Ru4Na3O12 (R-3) by DFT-r2SCAN => modulus of rigidity 34 GPa, elastic modulus (E) 89 GPa
AcCuTeS (P21/c) by r2SCAN+rVV10 => incompressibility 65 GPa
Na5WSbSe8 (C2), (130) surface by r2SCAN+rVV10 => surface energy σ 0.30 J m-2
Al4In8SbAs11 (Cm) by r2SCAN+rVV10 => volume 26.6 Å^3/atom
Pr3Ta3N8 (P21/c), (001) surface by DFT-r2SCAN => surface energy σ 1.24 J m-2
Sn(PO4)F (C2/c), (11-1) surface by DFT-r2SCAN => surface energy σ 1.08 J m-2
Sr2BaGe4Se (I4/mcm) by r2SCAN+rVV10 => modulus of rigidity 27 GPa, elastic modulus (E) 66 GPa
SnTiPbO6 (P21/c), gap: HSE06 by the Bethe-Salpeter equation (on r2SCAN's bands, from HSE06's gap) => first optically allowed excitonic transition energy (using the HSE06 bandgap) 2.95 eV